Simulation summary

1. o-HfO2 (Pca2₁, polar) with 1.56% of O sites vacant and uncompensated, (001) film at +2% biaxial strain, Hf32O63 cell, lowest unconstrained path found for polarization reversal in 32 formula units: DFT (PBEsol) (remark: not checked against measurements; the path passes a structure below both polar states; the saddle is unconfirmed; its saddle is one of uniform reversal; a path that begins at a vacancy wasn't tried) switching barrier 27.5 meV per formula unit
2. wurtzite AlN with La on 16.7% of the cation sites, stress-free, one quasi-random Al40La8N48 cell, lowest unconstrained path found for polarization reversal in 48 formula units: DFT (r2SCAN) (remark: not checked against measurements) switching barrier 40.4 meV per formula unit
3. Sn-doped wurtzite Zn0.67Mg0.33O with Sn on 2.08% of cation sites and charge-compensating vacancies on 2.08% of cation sites, zero stress, single Zn30Mg16SnO48 SQS, lowest-energy unconstrained switching path found, 48 f.u. reversed: DFT (PBEsol) (remark: not checked against measurements) switching barrier 27.7 meV per formula unit
4. Mg-Hf co-doped wurtzite Al0.67Sc0.33N with 8.33% Mg and 8.33% Hf on the cation sites, zero stress, single Al24Sc16Hf4Mg4N48 SQS, lowest-energy unconstrained switching path found, 48 f.u. reversed: DFT (r2SCAN) (remark: not checked against measurements) switching barrier 25.7 meV per formula unit